surface decomposition of CH$_{3}$CHCH* to CH$_{3}$CCH* + H* on the Al termination of Ni$_{2}$Al$_{3}$(10$\bar{1}$1)
functional: optB88-vdW//rev-vdW-DF2
remark: the same calculation in rev-vdW-DF2 missed its lab check
forward barrier E$_{a}$,fwd, referenced to the adsorbed reactant: 0.51 eV

amorphous In-Zn-O with In:Zn = 5:1, O atom (neighbours In at 2.00 Å (which has 4 O), In at 2.03 Å (5 O), In at 2.19 Å (5 O); 3.04 Å from the defect) at an O vacancy (charge +2; the missing O was bonded to 1 In and 2 Zn; nearest metals In at 2.4 Å, Zn at 2.4 Å, Zn at 2.7 Å, In at 3.6 Å and In at 3.7 Å), 1 eV broadening, energy scale calibrated to ZnO's measured peak
functional: r2SCAN with a full core hole
remark: not checked against measurements; a learned potential made the glass
peak absorption cross section at the oxygen K edge (1st peak out of 4): 0.73 Mb
X-ray absorption cross-section σ at the 2nd of 4 O K-edge peaks: 0.75 Mb
σ$_{abs}$ at the 3rd of 4 O K-edge peaks: 0.55 Mb
O K-edge XAS peak cross-section (peak 4 of 4): 0.40 Mb

amorphous In-Ga-O with In:Ga = 1:2, O atom (neighbours Ga at 1.86 Å (which has 4 O), Ga at 1.88 Å (4 O), In at 2.10 Å (6 O); 2.23 Å from the defect) at an O vacancy (charge 0; the missing O was bonded to 3 In and 1 Ga; nearest metals In at 1.7 Å, Ga at 2.1 Å, In at 2.3 Å, In at 2.4 Å and Ga at 3.0 Å)
functional: r2SCAN with a full core hole
remark: such values missed their lab check; a learned potential made the glass
O K-edge NEXAFS onset shift referenced to the same atom without the defect: -0.24 eV
defect-induced shift of the same atom's O K-edge absorption centroid: 0.00 eV

wurtzite AlN in P63mc, Hf on Al's site, charge -1, spin 1, about Cs symmetry, nucleus: Al with 4 N at 1.87 to 1.91 Å, 5.35 Å from the atom with the most spin, mean of 2 alike
functional: HSE06 hybrid DFT
remark: the ground state is unsure; the isotropic part lacks core polarization
smallest-magnitude principal component of A(²⁷Al): 10.9 MHz
intermediate-magnitude principal value of the ²⁷Al hyperfine tensor: 10.9 MHz
largest-magnitude principal component of A(²⁷Al): 12.6 MHz

pristine NiSi(010) in the Pnma setting with b as the smallest lattice parameter, surface Ni atom (bonded to 4 Si, and to C of the adsorbate; 0.2 Å above the adsorbate-free surface's top heavy atom) beside intact adsorbed Cr(CO)6, coverage 0.89 per nm²
functional: r2SCAN ΔSCF on r2SCAN+rVV10 geometries
remark: its lab check passed, but had no case like this; the thin slab distorts; the surface is metastable, as it has a lower form; at best metastable, as a reacted form is lower
XPS chemical shift of Ni 2p3/2 from the substrate component: -0.75 eV
ΔBE_initial(Ni 2p3/2) vs. substrate peak: -0.65 eV
final-state contribution to the Ni 2p3/2 core-level shift relative to the substrate peak: -0.10 eV

hydroxylated anatase TiO2(001), with 4.7 terminal OH per nm², N atom (bonded to H and 2 C) of intact adsorbed imidazole, coverage 0.78 per nm²
functional: r2SCAN+rVV10
remark: the real surface's full reconstruction is left out
N–H bond length: 1.01 Å
minimum bond distance r$_{min}$(N–C): 1.34 Å
longest N–C bond length: 1.38 Å
height z (z = 0 at the top heavy atom of the adsorbate-free surface): 2.3 Å

atomic Al on a single HfSe$_{2}$ sheet (1T polytype, isolated adatom)
functional: r2SCAN+rVV10
remark: may depend on the cell and k-mesh
adatom–Se bond length (shortest) at the lowest-barrier diffusion transition state: 2.66 Å
adatom height at the transition state of the easiest hop, relative to the clean surface's outermost atom: 1.86 Å
Bader charge at the transition state of the lowest-barrier hop: 0.87 e
adatom local spin magnetic moment, magnitude, by Hirshfeld analysis at the saddle of the minimum-barrier hop: 0.00 μ_B

otherwise clean (11$\bar{2}$0)-oriented GaN surface, reaction N2H4(g) + C2H5* → N2H3* + C2H6(g) (exchange with a surface group; the molecule's H atom bonds to the surface group's C atom, and the rest of the molecule stays on the surface) at a surface Ga atom, a neighbouring N bears H, 1.14 nm² cell
functional: RPBE//r2SCAN+rVV10
remark: not checked against measurements
precursor-state adsorption energy before reaction (negative = bound): -1.04 eV
energy of reaction between isolated reactants and isolated products: -0.32 eV
E(separated products, best site found) − E(separated reactants): -0.98 eV
reaction energy ΔE, separated reactants → adsorbed products (before desorption): -0.04 eV
E$_{des}$ of the gaseous product: -0.28 eV

hafnium zirconate (HfZrO$_{4}$) in Cmmm, orthorhombic, point defect Pd$_{i}$, in the growth that favours it most, with chemical potentials relative to the elements of 0 eV for Pd
functional: r2SCAN with HSE06 band edges
remark: a lower state may be missing; not checked against measurements
formation energy at the VBM for charge state +3: -3.37 eV
formation energy at the VBM for charge state +2: -1.62 eV
formation energy at the VBM for charge state +1: 0.98 eV
formation energy at the VBM for charge state 0: 3.78 eV
formation energy at the VBM for charge state -1: 8.53 eV
formation energy at the VBM for charge state -2: 12.78 eV

clean (110) surface of molybdenum, surface Mo atom (bonded to 10 Mo, and to 2 C of the adsorbate; level with the adsorbate-free surface's top heavy atom) beside intact adsorbed CoCp2, coverage 0.89 per nm²
functional: r2SCAN+rVV10
remark: partly dissociated, with a bond stretched by over 18%
min. Mo-Mo bond distance: 2.64 Å
longest Mo-Mo bond distance: 3.23 Å
shortest surface–adsorbate Mo–C distance: 2.24 Å
Mo-C bond length to adsorbate (max): 2.53 Å

hydroxylated MgO(111), with 13.1 bridging OH per nm², band of the symmetric C-H stretch of CH3 bonded to N (one mode per cell) at the reacting site after the step O-H* + Hf(NMe2)4 → O-Hf(NMe2)3* + HNMe2, 0.9 nm² cell
functional: r2SCAN+rVV10
remark: the product may have lower forms
mean bond length ⟨r⟩ of the stretching bonds: 1.104 Å
bond-parallel Cartesian force constant k$_{∥}$ between the two bonded atoms: 26.5 eV/Å²

gaseous MgCl(NHMe), name: chloro(methylamido)magnesium
functional: binary-encounter-Bethe (BEB) theory on G0W0 levels//ωB97X-D3(BJ)
remark: not checked against measurements
incident electron energy at maximum ionization cross section: 66 eV

cubic ruthenium monosilicide (RuSi) in Pm$\bar{3}$m, cubic, in compression along [100], other stresses relaxed
functional: r2SCAN meta-GGA
transverse strain along [010] at 0.8% compressive strain: 0.2 %
transverse strain along [010] at 2% compressive strain: 0.4 %
transverse strain along [010] at 4% compressive strain: 0.9 %
transverse strain along [010] at 6% compressive strain: 1.4 %
transverse strain along [010] at 8% compressive strain: 1.9 %
transverse strain along [010] at 10% compressive strain: 2.5 %

SiHF$_{2}$/Rh(100) adsorption system
functional: RPBE//rev-vdW-DF2
remark: the same calculation in rev-vdW-DF2 missed its lab check
formation energy relative to HF(g), SiH$_{4}$(g) and H$_{2}$(g): -2.82 eV

MgCl2(10-14), reaction Mg(acnac)2* → Mg vacancy + Mg(acnac)2(g) (acnac = 4-iminopent-2-en-2-olate) at a top Mg atom (originally bonded to 5 Cl), 1.56 nm² cell
functional: ωB97M-V//r2SCAN+rVV10
remark: not checked against measurements
energy required for desorption of the etch product: 2.80 eV

WCl$_{5}$ adsorbate on a bare m-HfO$_{2}$(001) slab, coverage 0.95 per nm², reacted: split into WCl4 (on Hf and O) and Cl (on Hf), 1 W-Cl bond opened
functional: ωB97M-V//r2SCAN+rVV10
remark: not checked against measurements; the surface is metastable, as it has a lower form; other products may be lower
E$_{ads}$ for reactive adsorption from the gas phase (negative if exothermic): -5.13 eV